Computed values

According to r²SCAN, cleavage on the (0001) plane of Sc [P63/mmc] (cut between atomic planes 2.59 Å apart) (remark: a lower, probably false magnetic state was set aside) has a rigid-body separation energy E_sep at a crack opening of 0.15 Å of 0.037 J/m^2, a rigid-body separation energy E_sep at a crack opening of 0.3 Å of 0.128 J/m^2, a rigid-body separation energy E_sep at a crack opening of 0.45 Å of 0.247 J/m^2, a rigid-body separation energy E_sep at a crack opening of 0.6 Å of 0.385 J/m^2, a rigid-body separation energy E_sep at a crack opening of 0.8 Å of 0.599 J/m^2 and a rigid-body separation energy E_sep at a crack opening of 0.95 Å of 0.770 J/m^2.